Simulation summary

r²SCAN+rVV10 run on Bi3SbSeTe5 (Cm) finished: lattice constant a = 20.86 Å, b lattice parameter = 4.327 Å, lattice constant c = 7.486 Å, mass per unit volume = 7.260 g cm⁻³, ⟨d_NN⟩ = 2.986 Å, β angle of the conventional unit cell = 97.28 deg
GGA-PBE run on zinc-blende AlP (F-43m) finished: mean atomic volume = 21 Å³/atom
PET-OMAD-S (machine-learned potential) run on hexagonal NbB2, tantalum incorporated on the niobium sublattice, under +1.2% of biaxial strain in the (0001) plane, 1 in 8 finished: substitution energy E_sub = 0.1 eV
GGA-PBEsol run on AgInSSe (R3m), bismuth incorporated on the sulfur sublattice, 1 in 7 finished: lattice constant a = 3.907 Å, lattice constant c = 19.06 Å, mean distance between the dopant and its 6 nearest neighbours = 2.921 Å, ΔV_atom/V_atom = 2.942 %
LDA run on InAlPAs (R3m) finished: calculated maximum gap around the Fermi energy = 0.432 eV, calculated gap between the highest occupied and lowest unoccupied levels = 0.432 eV
PET-OMat-S+D3(BJ) (machine-learned potential) run on MgCdZn2S4 (P3m1), neutral sulfur monovacancy (next to 1 Cd and 3 Zn), 32-atom cell, from the pure elements finished: defect formation enthalpy ΔH_f = 3.4 eV
GGA-PBEsol run on Cd3SeS2 (Imm2), bromine incorporated on the sulfur sublattice, 1 in 10 (remark: doubtful: it relaxed to a cell whose proportions differ from the given one's by over 8%) finished: calculated maximum gap around the Fermi energy = 0.731 eV, calculated gap between the highest occupied and lowest unoccupied levels = 0.000 eV
GGA-PBE run on GaGe2SbTe5 (P3m1), neutral Te vacancy (next to 6 Ge), 36-atom cell finished: D(E) averaged from about 0.4 eV below to about 0.4 eV above E_F = 0.325 states/eV per atom
MS2 run on ordered InAs0.5Sb0.5 (11-20) (P3m1), 4.4 Å film (remark: doubtful: it includes the strain energy of another functional's geometry) finished: surface energy σ = 0.4 J m-2
SevenNet-0 (machine-learned potential) run on ordered PtGe0.5Si0.5 (Pmn21) finished: incompressibility = 136 GPa
GGA-PBE run on cubic Mg2Sn (111), 3.9 Å film finished: ⟨d_NN⟩ = 2.887 Å, slab thickness between the outermost nuclei = 1.558 Å, shortest nearest-neighbor distance = 2.887 Å
LDA (VWN) run on hcp Fe (0001), 5.8 Å film (remark: doubtful: it includes the strain energy of another functional's geometry) finished: surface energy σ = 3.5 J m-2 [observed: Fe (Im-3m): mean surface energy 1.95 J/m²]
GGA-PBEsol run on rock-salt NbC (Fm-3m) finished: D(E) averaged from about 0.2 eV below to about 0.2 eV above E_F = 0.360 states/eV per atom, average band velocity magnitude at E_F = 8.210 10⁵ m/s
GGA-PBE run on LaAlGe (I41md), neutral germanium monovacancy, 30-atom cell, from the pure elements finished: defect formation enthalpy ΔH_f = 2.1 eV
HSE03 run on In3Ga4AlP8 (Pm), neutral antisite indium on the gallium sublattice (site 2 of 4), 32-atom cell finished: calculated maximum gap around the Fermi energy = 1.744 eV, calculated gap between the highest occupied and lowest unoccupied levels = 1.744 eV
Stillinger-Weber (force field) run on Cd6SeSTe4 (P3) finished: mean atomic volume = 31 Å³/atom
r²SCAN run on In3Ga3PAs5 (Pmm2) finished: lattice constant a = 4.129 Å, b lattice parameter = 12.38 Å, lattice constant c = 5.874 Å
HSE run on ordered Ga0.2Al0.8As (100) (I-4), 13.5 Å film finished: ionization energy = 5.3 eV
WC run on CdCuAl4O8 (F-43m) finished: largest local spin magnetic moment μ_spin = 0.592 Bohr magnetons
HSEsol run on In4AlGaAs6 (010) (Cm), 18.9 Å film finished: calculated band-gap energy = 1.1 eV
r²SCAN run on CdHg2SeTe2 (P3m1), arsenic incorporated on the selenium sublattice, 1 in 4 finished: lattice constant a = 4.518 Å, lattice constant c = 11.19 Å, mean distance between the dopant and its 4 nearest neighbours = 2.595 Å, ΔV_atom/V_atom = -0.938 %
r²SCAN run on In6AlGaN8 (Cm) finished: calculated band-gap energy = 0.7 eV
revPBE run on bcc In (001), 11.5 Å film finished: calculated band-gap energy = 0.0 eV [observed: bulk In (phase not stated): band gap 0 eV (a metal, no gap)]
GGA-PBEsol run on Si3N4, (0001)-cut slab, about 7 Å thick, with P for the outermost N finished: ionization energy = 5.8 eV